{"formula": "Rh₄CuAl₃", "sg": "R3̄m", "xc": "r2SCAN meta-GGA", "elastic stiffness constant C11 [GPa]": 368, "elastic stiffness constant C12 [GPa]": 147, "elastic stiffness constant C13 [GPa]": 131, "elastic stiffness constant C33 [GPa]": 377, "elastic stiffness constant C44 [GPa]": 99.8, "elastic stiffness constant C14 [GPa]": -21.2}
{"formula": "Zn₄MnTe₄Se", "sg": "I4̄", "xc": "r2SCAN+rVV10", "n(Zn 3d) per atom summed over filled states": 10, "barycentre of the filled part of the Zn 3d band referenced to the valence band edge E_v [eV]": -6.82, "n(Mn 3d) per atom summed over filled states": 5.4, "barycentre of the filled part of the Mn 3d band referenced to the valence band edge E_v [eV]": -2.96, "n(Te 5s) per atom summed over filled states": 1.9, "barycentre of the filled part of the Te 5s band referenced to the valence band edge E_v [eV]": -11.04}
{"formula": "C₁₀H₁₈N₂O₈Zn", "sg": "P2₁/c", "xc": "r2SCAN+rVV10", "Bader volume averaged over N sites [Å^3]": 12.1, "Bader volume averaged over H sites [Å^3]": 5.2, "Bader volume averaged over Zn sites [Å^3]": 8.8, "Bader volume averaged over C sites [Å^3]": 8.5, "Bader volume averaged over O sites [Å^3]": 16.1}
{"formula": "La₆Au₅Sn", "sg": "Cmmm", "xc": "r2SCAN meta-GGA", "Bader volume averaged over La sites [Å^3]": 23.2, "Bader volume averaged over Au sites [Å^3]": 31.4, "Bader volume averaged over Sn sites [Å^3]": 33.9}
{"formula": "NaV₂Cl₆", "sg": "C2/m", "xc": "r2SCAN+U", "Bader volume averaged over Na sites [Å^3]": 9.6, "Bader volume averaged over V sites [Å^3]": 10.2, "Bader volume averaged over Cl sites [Å^3]": 29.7}
{"formula": "CrAsS", "sg": "P213", "xc": "HSE06 hybrid DFT", "calculated minimum direct band gap [eV]": 2.17}
{"formula": "Fe₃PdN", "sg": "Pm3̄m", "xc": "r2SCAN meta-GGA", "Bader volume averaged over Fe sites [Å^3]": 10.1, "Bader volume averaged over Pd sites [Å^3]": 17.8, "Bader volume averaged over N sites [Å^3]": 8.7}
{"formula": "Ni₄Pd₃Pt₂", "sg": "C2/m", "xc": "r2SCAN meta-GGA", "remark": "metallic, and in good metals electrons carry most of the heat", "bulk/shear modulus ratio": 2.52, "speed of sound (longitudinal) [km/s]": 4.77, "shear sound velocity [km/s]": 2.43, "v_m [km/s]": 2.72, "θ_Debye [K]": 342, "glass limit of κ_lat [W m-1 K-1]": 0.95}
{"formula": "Tl₂(SeH)Cl", "sg": "P2₁/m", "xc": "HSE06 hybrid DFT", "calculated minimum direct band gap [eV]": 2.14, "calculated band gap with SOC [eV]": 1.77, "calculated lowest direct bandgap including spin-orbit interaction [eV]": 1.93}
{"formula": "Nb₂Mn₃Co", "sg": "R3̄m", "xc": "r2SCAN meta-GGA", "ΔH_f [eV/atom]": -0.05}
{"formula": "Ta₅Mn₂₄", "sg": "I4̄3m", "xc": "r2SCAN meta-GGA", "Mn–Mn nearest-neighbor distance [Å]": 2.40, "nearest-neighbour bond length d(Ta–Mn) [Å]": 2.74}
{"formula": "KCuP₂O₆", "sg": "C2/c", "xc": "r2SCAN meta-GGA", "n(K 3p) per atom summed over filled states": 6.0, "barycentre of the filled part of the K 3p band referenced to the valence band edge E_v [eV]": -12.68, "n(Cu 3d) per atom summed over filled states": 9.7, "barycentre of the filled part of the Cu 3d band referenced to the valence band edge E_v [eV]": -0.35, "n(P 3p) per atom summed over filled states": 1.0, "barycentre of the filled part of the P 3p band referenced to the valence band edge E_v [eV]": -7.19}